Computed values

Within LDA (VWN), a (001) surface slab of aluminium nitride (~10 Å thick, outermost Al replaced by Sc) is found to have a calculated smallest direct gap of 0.299 eV.

Within PBE+D3, chlorine incorporated on the tellurium sublattice in Sn$_{2}$S$_{3}$Te (space group R$\bar{3}$m) (substitution level 1/4) is found to have an energy of substitution of -1.18 eV.

Pb$_{3}$BrI$_{5}$ (space group P3m1) was studied in HSE03, where its calculated largest energy gap near the Fermi level equals 2.652 eV and its calculated occupied-unoccupied gap equals 2.652 eV.

the tin lead oxide SnPb$_{3}$O$_{4}$ (space group I4mm) was studied in r²SCAN, where its calculated smallest direct gap equals 2.188 eV.

Neutral hydrogen in an interstitial position in In$_{2}$NAs (space group R3m) (biaxially strained by -2% in the (0001) plane (ordered-cell indices), supercell of 28 atoms) was studied in r²SCAN, where its density of electronic states g(E) within roughly 0.4 eV on either side of the Fermi level equals 0.167 states/eV per atom.

the intermetallic Na$_{3}$Pb$_{2}$(110) surface (space group C2/m) (10.1-Å-thick slab) was studied in LDA, where its calculated E$_{gap}$ equals 0.00 eV.

Neutral copper in an interstitial position in rucklidgeite (PbBi$_{2}$Te$_{4}$) (28-site supercell, all Δμ = 0 relative to the elemental phases) was studied in PET-OMAD-S (machine-learned potential) (remark: doubtful: it includes the strain energy of another functional's geometry), where its E$_{form}$ equals 0.60 eV.

the CoAuC$_{2}$Se$_{2}$(010) surface (space group Pc) (5.6-Å-thick slab) was studied in PBE, where its calculated smallest direct gap equals 0.401 eV.

A neutral phosphorus-on-aluminum antisite in gallium aluminum phosphide GaAlP$_{2}$ (space group R3m) (28-site supercell, all Δμ = 0 relative to the elemental phases) was studied in PBEsol (remark: doubtful: it includes the strain energy of another functional's geometry), where its E$_{form}$ equals 2.97 eV.

Within PBE, cadmium incorporated on the indium sublattice in indium aluminum sulfide InAlS$_{3}$ (space group R$\bar{3}$) (12.5% Cd substitution) (remark: doubtful: the moment doesn't fit the electron count, so bands are partly filled on this k-mesh) is found to have a net spin magnetisation per cell of 0.782 μ_B and a maximum local spin moment of 0.046 μ_B.

A neutral silicon-site vacancy (site 11 of 11) in GeSi$_{11}$ (space group Cm) (calculated in a cell of 36 atoms) was studied in r²SCAN (remark: doubtful), where its net spin magnetisation per cell equals 0.499 μ_B and its maximum local spin moment equals 0.144 μ_B.

Within HSE06, Ga$_{2}$AsSb (space group Pmm2) (remark: doubtful: the step to a band edge, which was taken from another method's bands, may not hold here) is found to have a calculated occupied-unoccupied gap of 0.000 eV.